First-principles data

The (10-10) surface of MgLa3Zn4 in R-3m (4.4 Å slab) was studied in r²SCAN, where its calculated band gap equals 0.0 eV.
Within PET-OMat-S (machine-learned potential), Cu2C2N2SeS in Pm is found to have a ΔE_mix vs. R3m CuCNS and R3m CuCNSe of 2.141 meV/atom.
Within MACE-MPA-0 (machine-learned potential), a neutral oxygen vacancy (next to 1 Ta and 1 Ti) in Sr4TaTi3O12 in Im-3m (40-atom simulation cell, with respect to the elemental phases) is found to have a formation enthalpy of 6.6 eV.
Within HSE06, the (11-20) surface of RbScHgBr6 in P312 (14.1 Å film) is found to have a calculated smallest direct gap of 3.591 eV.
Within HSE12, the (100) surface of Ta5Co in Cmmm (9.1 Å slab) is found to have a DOS near EF (about ±0.2 eV) of 0.560 states/eV per atom.
The (10-10) surface of Ga6SbAs5 in P31m (12.1 Å slab) was studied in PET-MAD-S 1.6 (machine-learned potential), where its surface formation energy equals 0.6 J m⁻².
Within HSE06, the (11-20) surface of RuNi3Cu2 in P3m1 (7.6 Å slab) is found to have a net spin moment of 0.5 μB per atom.
Within LDA, Y2Sc2GeBiTe2 in P2/m is found to have a volume per atom of 26 A^3/atom.
Within HISS, the (001) surface of CmAs in Fm-3m (8.7 Å slab) is found to have a DOS near EF (about ±0.2 eV) of 0.061 states/eV per atom, a spin polarization around the Fermi energy of 95.92 % and a largest atomic spin magnetic moment of 6.839 μ_B.
Within BEEF-vdW, a silicon dopant on a gallium site in Ba2Pt3Ga in Pmm2 (substitution level 1/4) (remark: doubtful: it includes the strain energy of another functional's geometry) is found to have a ΔE_sub of -0.2 eV.
PbSi2Ge2O9 in Ama2 was studied in MACE-MPA-0 (machine-learned potential) (remark: doubtful: the cell and its end members may not have kept one structure), where its ΔE_mix vs. P-6c2 PbSi4O9 and P-6c2 PbGe4O9 equals 25.99 meV/atom.
In6AlGaPtO8 in F-43m was studied in HSE06, where its Debye temperature ΘD from the average sound velocity equals 396.6 K.
Within HSE06, a neutral hydrogen interstitial in Hf3ZrC4 in P4/mmm (32-atom simulation cell, with respect to the elemental phases) (remark: doubtful: it includes the strain energy of another functional's geometry) is found to have a formation enthalpy of 0.7 eV.
Within PBEsol, V2Mo2Si7Ge in Cm is found to have a heat of formation of -0.5 eV/atom.
Within GAM, Cl substituting for S in BeZn2STe2 in P63mc (1 in 8) (remark: doubtful: the moment doesn't fit the electron count, so bands are partly filled on this k-mesh) is found to have a net μ_spin per cell of 0.557 μ_B and a largest atomic spin magnetic moment of 0.036 μ_B.
The (101) surface of Ta5W4Zn in P4/mmm (9.5 Å slab) was studied in HSE06, where its DOS near EF (about ±0.2 eV) equals 0.455 states/eV per atom.